Calculated properties

| compound | system | method | remark | stable charge state at the VBM of 4H-SiC [e] | lowest-formation-energy charge state at the 4H-SiC conduction band minimum [e] |
|---|---|---|---|---|---|
| near-interface V_O–H complex for SiO2 on polar-face 4H-SiC | d = 2.6 Å into a-SiO2 from interface 1, 4H-SiC(0001) Si face / a-SiO2 | HISS | one site in one model; shallow levels aren't counted; the passivant doesn't stay bonded at the defect | 1 | -1 |